| Formula | Symmetry | System | Functional | Remark | Surface energy [J/m²] |
|---|---|---|---|---|---|
| Ta2MoSi2(100) slab | P4/mbm, #127 | 9.8 Å film | DFT-r2SCAN | - | 2.5 |
| Hf4InC2Sb(11-20) slab | P-6m2, #187 | 8.3 Å film | PET-OMat-S (machine-learned potential) | - | 1.8 |
| Sc4FeGa3(110) slab | P4/mmm, #123 | 9.1 Å film | DFT-PBEsol | - | 1.6 |
| NaCdAs | F-43m | (110) surface, 4.6 Å film | HISS | doubtful: it includes the strain energy of another functional's geometry | 0.3 |
| LiRhSe2(10-10) slab | P-3m1, #164 | 16.3 Å film | DFT-PBEsol | - | 0.8 |
| NiCuAl2(110) slab | Fm-3m, #225 | 8.2 Å film | PET-OMat-S (machine-learned potential) | - | 1.2 |
| Y2PtTe(11-20) slab | R3m, #160 | 12.4 Å film | DFT-PBEsol | - | 1.1 |
| SrHfPd2(110) slab | P4/mmm, #123 | 9.6 Å film | TM | doubtful: it includes the strain energy of another functional's geometry | 1.1 |
| In2Ga3Sb5(100) slab | I-4m2, #119 | 8.9 Å film | SOGGA | doubtful: it includes the strain energy of another functional's geometry | 0.5 |
| Sc4GeO8(100) slab | C2/m, #12 | 15.1 Å film | DFT-r2SCAN | - | 1.3 |
| Pd6Sb2P(10-10) slab | P-62m, #189 | 6.0 Å film | SCAN+rVV10 | doubtful: it includes the strain energy of another functional's geometry | 1.1 |
| Rh6Al2B(111) slab | Fm-3m, #225 | 13.5 Å film | optB88-vdW | doubtful: it includes the strain energy of another functional's geometry | 2.0 |
| Y2CF2(11-20) slab | P-3m1, #164 | 9.1 Å film | DFT-PBEsol | - | 1.6 |
| BaMg3La2(101) slab | P4/mmm, #123 | 11.4 Å film | BEEF-vdW | doubtful: it includes the strain energy of another functional's geometry | 0.8 |
| AgSn4Se5(110) slab | I4/m, #87 | 6.5 Å film | DFT-HSE06 | doubtful: it includes the strain energy of another functional's geometry | 0.2 |
| Hf2ZrSiC4(11-20) slab | P3m1, #156 | 3.5 Å film | HSE12s | doubtful: it includes the strain energy of another functional's geometry | 1.6 |